Relaxed structures from a DFT study of interstitial O near the interface of amorphous HfO2 on amorphous InGaZnO4

They can include metastable forms and reference structures, such as a clean host or a free molecule. Learned potentials proposed many of the starting structures, and made any amorphous part.

A periodic cell (Ga40Hf80In40O321Zn40, charge -1, net moment 1 μB), relaxed in HSE06:
521
Lattice="11 11 0 -11 11 0 0 0 26.3517" pbc="T T T"
O -4.946 8.444 0.063
O 6.057 8.446 0.117
O -3.076 12.098 0.052
O 7.91 12.103 0.061
In -9.303 9.339 0.247
In 1.708 9.36 0.257
O 4.364 16.759 0.323
O 4.353 5.761 0.424
O -5.815 11.119 0.472
O 5.188 11.122 0.492
O -7.574 8.314 0.602
Ga 0.862 4.333 0.711
O 3.427 8.319 0.652
Ga 0.853 15.322 0.733
O -0.655 16.583 0.825
In -1.395 2.113 0.918
O -0.587 5.631 0.852
In -1.383 13.096 0.942
Zn -5.781 13.05 1.006
Zn 5.199 13.047 1.025
O 0.174 7.992 1.124
O 0.19 18.953 1.137
O -3.761 5.472 1.538
O -3.328 9.802 1.488
O 7.686 9.831 1.516
Zn -4.044 7.514 1.552
Zn 6.941 7.463 1.572
O -3.822 16.419 1.651
In -6.164 9.587 1.792
In 4.845 9.593 1.823
In -1.312 9.5 1.887
O -10.277 10.3 1.856
O 0.723 10.31 1.873
In -9.112 12.033 1.923
In -1.3 20.489 1.879
O 0.75 2.824 1.972
O 1.837 5.365 1.98
In 1.882 12.059 1.958
O 0.661 13.786 1.952
O 1.808 16.379 1.965
Zn -3.743 11.6 2.076
Zn 7.274 11.631 2.09
In 3.598 17.631 2.051
Ga -1.985 5.527 2.179
In 3.613 6.631 2.175
O -7.361 13.159 2.216
Ga -2.002 16.513 2.186
O -2.251 7.445 2.325
O 3.628 13.17 2.256
O -2.259 18.446 2.3
O -4.421 13.42 2.394
O 6.588 13.466 2.407
Ga 0.638 6.773 2.457
Ga 0.67 17.776 2.501
O -1.738 3.698 2.577
O -1.785 14.684 2.637
O -5.68 7.785 2.72
O -1.793 11.905 2.707
O 9.229 11.954 2.714
Zn 6.177 15.291 2.651
O 5.327 7.758 2.767
O -7.797 10.452 2.802
O 3.2 10.453 2.825
Zn 2.982 3.804 2.899
Zn -4.799 15.232 2.895
O 1.98 7.838 3.082
O 2.022 18.839 3.103
Zn 3.199 14.789 3.186
O 4.635 16.177 3.246
O -5.142 10.825 3.405
O 5.876 10.849 3.411
O 4.523 4.931 3.471
O -0.541 5.929 3.619
Ga -9.339 9.612 3.593
Ga 1.644 9.622 3.571
O -0.561 16.942 3.612
Zn -6.75 11.925 3.709
In 0.112 3.857 3.78
Zn 4.252 11.937 3.758
Zn -2.855 13.452 3.843
Zn 8.193 13.519 3.803
In 0.084 14.835 3.771
O -0.815 9.262 3.945
O -0.718 20.256 3.927
O -9.768 11.55 4.109
O 1.164 11.555 4.12
O -3.37 5.841 4.482
In -1.993 7.55 4.527
O -3.381 16.934 4.514
In -1.928 18.566 4.513
O 2.005 4.016 4.568
In -5.32 6.906 4.592
In -0.868 11.325 4.608
In 10.201 11.345 4.604
O 1.914 15.079 4.606
In 5.741 7.13 4.72
Ga -4.227 10.248 4.874
Ga 6.844 10.324 4.869
O 4.48 14.181 4.862
O 3.635 6.831 4.976
O -3.873 8.488 4.973
O 7.231 8.574 4.97
O -4.216 14.213 5.076
O 3.604 17.706 5.093
O -0.688 2.599 5.186
O -0.824 13.62 5.188
O -2.872 11.539 5.27
O 8.245 11.473 5.3
O -8.924 9.388 5.449
O 1.965 9.351 5.433
O -7.271 12.666 5.404
O 7.223 14.018 5.359
In 3.611 4.835 5.567
O 3.737 12.228 5.583
In 3.504 15.77 5.812
Ga -3.716 4.725 5.924
Ga -3.774 15.783 5.894
In -8.987 11.578 6.112
Zn -5.577 13.096 6.073
Zn 5.482 13.133 6.115
Ga 2.971 8.008 6.176
In 1.895 11.483 6.151
Ga 2.97 18.971 6.208
O -5.347 5.523 6.341
O -5.392 16.593 6.314
O -5.064 11.002 6.356
O 6.022 11.04 6.368
O -1.145 7.454 6.46
O -0.118 10.687 6.525
O -1.129 18.473 6.464
O -0.025 21.711 6.519
O 4.717 8.471 6.731
O -6.331 8.426 6.848
Zn 0.321 8.731 6.765
Zn 0.344 19.767 6.776
Ga -0.356 3.028 6.941
Ga -0.401 14.018 6.941
Ga -3.299 11.908 7.091
Ga 7.751 11.983 7.064
O 0.052 4.746 7.438
O 1.778 7.407 7.419
O -2.718 15.878 7.407
O 1.739 18.41 7.444
O -2.707 4.908 7.483
Ga -6.167 10.1 7.528
Ga 4.833 10.16 7.464
O 0.014 15.726 7.469
O 0.997 1.898 7.622
O 3.265 4.493 7.581
Ga -1.267 6.065 7.615
O 0.941 12.874 7.635
Ga -1.282 17.068 7.59
Zn -5.434 6.911 7.714
Zn 5.532 6.971 7.724
O 3.063 10.595 7.735
O -7.892 10.718 7.747
O -4.558 13.183 7.721
O -1.8 2.162 7.769
O -1.847 13.131 7.757
O 6.442 13.168 7.81
O 3.121 15.446 7.78
Zn 1.716 5.588 8.113
O -2.58 10.571 8.133
O 8.431 10.625 8.148
Zn 1.627 16.632 8.246
In 10.378 11.377 8.447
In -0.644 11.366 8.469
O -3.838 7.271 8.729
O 7.165 7.282 8.695
In -3.216 3.423 8.948
O 0.545 9.517 8.867
In -3.22 14.423 8.916
O 0.564 20.535 8.87
O -5.288 10.394 9.093
O 5.681 10.358 9.065
Zn 2.02 2.239 9.18
Zn 2.03 13.276 9.151
Ga 4.19 4.524 9.258
O 4.49 6.423 9.261
In -3.479 9.173 9.305
In 7.519 9.196 9.269
Ga -8.66 9.983 9.286
Ga 2.329 9.95 9.306
O 4.495 17.409 9.293
O -0.759 17.644 9.337
O -0.779 6.652 9.352
Ga 4.164 15.517 9.378
Zn 5.515 12.349 9.479
Zn -5.52 12.38 9.46
O 3.932 13.649 9.601
O -7.079 13.678 9.566
O -7.391 8.895 10.03
O -4.912 15.468 9.996
O 2.38 5.381 10.127
Ga -0.142 8.308 10.089
O 3.593 8.87 10.061
O 6.079 15.46 10.071
Ga -0.13 19.318 10.081
O 2.373 16.418 10.215
O -8.844 11.456 10.315
O 2.131 11.452 10.294
O 7.176 12.947 10.34
O -3.846 12.953 10.296
O -0.904 0.908 10.415
O -0.944 11.917 10.424
In 6.307 6.585 10.543
O -2.01 3.949 10.63
In -4.692 6.578 10.565
Ga 3.133 7.109 10.563
O -1.759 9.007 10.63
O -2.023 14.949 10.599
Ga 3.15 18.142 10.588
O -1.756 19.997 10.606
Ga -1.405 5.674 10.802
Ga -1.402 16.669 10.787
O 1.345 2.742 10.962
O 1.35 13.748 10.95
O 1.354 7.88 11.083
O 6.47 8.75 11.1
O -4.546 8.76 11.123
Ga -6.103 9.848 11.106
Ga 4.899 9.813 11.108
O 1.364 18.906 11.085
O 5.034 11.635 11.329
O -5.964 11.673 11.334
In -2.712 11.662 11.379
In 8.338 11.662 11.388
Ga 1.684 4.395 11.648
O -2.847 6.423 11.639
Zn -10.357 11.615 11.575
Zn 0.627 11.629 11.557
In -7.622 12.841 11.586
In 3.376 12.811 11.569
O -2.851 17.411 11.617
Zn 6.762 14.344 11.728
Zn -4.243 14.357 11.691
Ga 1.691 15.383 11.689
O -0.021 5.204 11.917
O -6.457 6.731 11.915
O 4.532 6.713 11.874
O -0.042 16.176 11.92
O 3.468 3.906 12.174
O 3.502 14.891 12.158
In -1.156 3.24 12.488
In -1.171 14.233 12.464
In -2.443 19.434 12.536
In -2.443 8.444 12.563
O 0.283 9.96 12.568
O 0.269 20.954 12.578
O -6.793 9.414 12.781
O 4.229 9.398 12.801
Ga 4.45 5.213 12.896
O -3.082 13.171 12.897
O 7.929 13.162 12.923
Ga 4.455 16.204 12.907
Ga 1.033 8.329 12.96
O -2.941 10.508 13.026
O 8.091 10.497 13.028
Ga 1.028 19.329 12.963
O -0.237 1.571 13.209
O -0.225 12.584 13.203
O -4.83 15.517 13.156
O 6.18 15.523 13.188
O -8.371 12.022 13.331
O 2.642 12.022 13.334
O -0.629 7.49 13.364
O 1.988 17.703 13.45
O -0.633 18.478 13.35
O 1.994 6.704 13.451
Zn -5.503 8.24 13.465
Zn 5.524 8.258 13.507
O 1.151 3.92 13.603
O 1.188 14.932 13.602
Zn -3.257 5.805 13.732
Zn -3.257 16.786 13.711
O 7.223 7.624 13.844
O -3.792 7.639 13.856
O -1.625 4.615 14.002
Zn -0.718 10.733 13.954
Zn 10.251 10.724 13.955
O -1.619 15.598 13.997
Hf 0.217 5.734 14.128
Zn -7.74 10.324 14.145
Zn 3.268 10.324 14.148
Hf 0.207 16.731 14.125
Hf 1.422 2.123 14.471
Hf 1.433 13.127 14.467
Hf -3.581 11.974 14.63
Hf 7.419 11.979 14.641
O 4.252 5.524 14.72
O 1.839 8.862 14.74
O 4.242 16.51 14.73
O 1.831 19.859 14.741
O -5.347 13.266 15.09
O 5.655 13.263 15.094
Hf 2.98 7.151 15.263
O -6.298 8.21 15.314
O 4.713 8.21 15.341
Hf 2.974 18.145 15.26
O -2.032 10.895 15.382
O 8.956 10.893 15.402
Hf -5.339 15.243 15.409
Hf 5.667 15.243 15.409
O -10.336 11.323 15.515
O 0.67 11.325 15.509
O -3.663 5.213 15.699
O -4.914 10.839 15.722
O 6.081 10.834 15.728
O -2.562 13.362 15.714
O 8.435 13.367 15.725
O -3.66 16.194 15.668
O 1.645 5.675 15.822
O -8.124 13.62 15.848
O 1.634 16.675 15.822
O 0.097 2.797 15.943
O -0.799 6.02 15.914
O 2.878 13.618 15.852
O 0.104 13.8 15.936
O -0.81 17.018 15.91
O -7.656 10.742 16.051
O 3.341 10.742 16.058
Hf -1.812 4.277 16.199
Hf -1.82 15.274 16.194
Hf -6.477 12.261 16.531
Hf 4.521 12.262 16.535
Hf -0.997 1.162 16.573
Hf -0.994 12.166 16.564
Hf -9.688 9.745 16.71
Hf 1.32 9.748 16.712
Hf -5.16 9.035 16.757
Hf 5.844 9.043 16.783
O 7.517 8.045 16.938
O -3.48 8.058 16.924
O 2.404 7.866 17.133
O -0.189 8.269 17.125
O 2.402 18.866 17.131
O -0.196 19.266 17.126
O -5.61 15.303 17.345
O 5.384 15.29 17.343
Hf 0.602 6.421 17.437
Hf 0.591 17.417 17.435
Hf 1.768 3.36 17.477
Hf 1.764 14.357 17.479
O -0.112 4.348 17.651
O -0.118 15.346 17.65
O -0.507 10.614 17.801
O 10.489 10.608 17.809
O -5.897 7.417 17.902
O 5.1 7.422 17.925
O -2.685 4.611 17.962
O -5.141 12.487 18.038
O 5.856 12.48 18.043
O -2.693 15.626 17.958
Hf -4.244 6.109 18.138
Hf -1.953 8.764 18.124
Hf -1.955 19.759 18.134
Hf -4.251 17.117 18.161
O -1.665 1.968 18.298
O -8.742 10.278 18.345
O -1.663 12.98 18.288
O -7.522 13.288 18.256
O 3.475 13.286 18.261
O 2.259 10.272 18.354
O 2.11 5.155 18.545
O -5.893 9.936 18.494
O 5.104 9.938 18.514
O -3.031 10.411 18.547
O 2.101 16.157 18.542
O 7.959 10.402 18.553
O 1.038 2 18.666
O 1.036 12.994 18.663
Hf -7.448 8.515 18.999
Hf 3.551 8.515 19.017
O -2.859 7.187 19.182
Hf -5.776 14.224 19.156
Hf 5.224 14.221 19.152
O -2.871 18.197 19.208
Hf -1.158 3.754 19.295
O -0.396 6.151 19.311
Hf -1.168 14.767 19.296
O -0.412 17.154 19.312
Hf -1.308 11.411 19.631
Hf 9.685 11.398 19.643
O -5.152 5.3 19.687
O 1.679 7.782 19.687
Hf -4.675 11.264 19.73
Hf 6.32 11.263 19.743
Hf -8.433 11.855 19.679
Hf 2.564 11.852 19.685
O -5.155 16.304 19.706
O 1.672 18.787 19.678
O -1.007 8.998 19.95
O -1.013 20.008 19.958
O -4.154 13.526 20.177
O 6.844 13.515 20.175
Hf 1.385 5.774 20.363
O -6.431 12.288 20.361
O 4.565 12.284 20.371
Hf 1.378 16.78 20.358
O -2.35 4.764 20.516
O -2.359 15.772 20.524
O -6.734 7.606 20.636
O -7.989 9.937 20.599
O 3.011 9.937 20.612
O -10.457 11.178 20.608
O 0.542 11.178 20.606
O -1.266 2.181 20.733
O 0.423 4.046 20.724
O 4.268 7.61 20.659
O -1.268 13.19 20.729
O 0.417 15.051 20.72
O -6.825 14.842 20.79
O 4.176 14.839 20.782
Hf -1.73 6.672 20.889
O -2.882 11.184 20.902
O 8.112 11.175 20.915
Hf -1.744 17.674 20.911
Hf 0.805 9.134 21.026
Hf 0.809 20.134 21.019
O -4.997 9.931 21.417
O 5.997 9.932 21.436
O -8.715 13.008 21.381
O 2.281 13.012 21.384
Hf 4.673 5.735 21.59
Hf 4.672 16.736 21.575
Hf -3.469 3.572 21.734
O 0.168 7.039 21.731
Hf -3.47 14.575 21.747
O 0.159 18.044 21.727
O -3.058 7.838 21.834
Hf 0.394 2.237 21.868
Hf 0.39 13.247 21.87
O -3.071 18.835 21.867
O 2.551 5.941 21.972
O 2.546 16.948 21.96
Hf -6.802 9.248 22.232
O -4.484 5.237 22.258
Hf 4.195 9.245 22.252
Hf -6.864 13.346 22.319
Hf 4.135 13.346 22.316
O -4.493 16.233 22.287
Hf -3.08 9.784 22.363
Hf 7.908 9.782 22.386
O 2.087 8.705 22.591
O -0.913 9.563 22.555
O 2.08 19.707 22.584
O -0.927 20.567 22.568
O -2.043 5.624 22.821
O 4.055 11.247 22.847
O -6.937 11.251 22.829
O -2.061 16.623 22.843
O 6.179 13.449 22.893
O -4.824 13.452 22.892
O -5.908 7.414 23.05
O 5.088 7.411 23.084
O -2.239 2.878 23.188
O 4.148 4.298 23.209
O -2.24 13.874 23.199
O 4.152 15.296 23.191
Hf 1.546 6.978 23.429
O 0.609 11.827 23.446
Hf 1.529 17.982 23.425
O 0.611 0.822 23.45
O 0.428 3.396 23.518
Hf -3.727 6.748 23.529
O 0.424 14.402 23.519
Hf -3.755 17.746 23.563
O -2.477 11.127 23.996
O 8.522 11.133 24.011
O -3.744 8.79 24.076
O 7.245 8.795 24.107
Hf -1.289 4.421 24.299
O -7.744 13.118 24.288
O 3.26 13.131 24.295
Hf -1.297 15.419 24.319
Hf -0.59 10.416 24.361
Hf 10.411 10.414 24.368
O -7.017 9.294 24.456
O 3.977 9.296 24.494
Hf -3.632 12.989 24.546
Hf 7.373 12.978 24.537
O 0.111 6.029 24.557
O -4.868 11.34 24.585
O 6.131 11.337 24.598
O 0.092 17.036 24.561
O 2.956 17.366 24.646
O 2.961 6.37 24.685
O -5.085 5.892 24.827
O 5.881 5.884 24.889
O 0.638 8.646 24.889
Hf -6.866 11.254 24.863
Hf 4.135 11.263 24.877
O 0.624 19.642 24.89
Hf 1.209 2.066 24.997
Hf 1.199 13.063 25.003
Hf 3.983 4.388 25.171
O -2.475 6.393 25.199
Hf -6.405 7.445 25.25
Hf 3.957 15.364 25.154
O -2.512 17.415 25.228
Hf 4.578 7.459 25.314
O -2.788 3.642 25.48
O -2.817 14.667 25.48
Hf -0.821 7.287 25.826
Hf -3.703 10.04 25.764
Hf 7.297 10.046 25.796
O -5.478 14.125 25.77
O 5.516 14.128 25.783
Hf -0.838 18.269 25.85
O -0.188 0.799 25.915
O -0.281 3.337 25.92
O -1.692 9.245 25.854
O -0.183 11.774 25.913
O -0.294 14.316 25.915
O -1.687 20.254 25.881
O 2.243 3.708 25.991
O 2.221 14.703 25.989
Zn -4.174 4.811 26.138
O -8.614 11.386 26.114
O 2.393 11.402 26.132
Zn -4.196 15.799 26.221
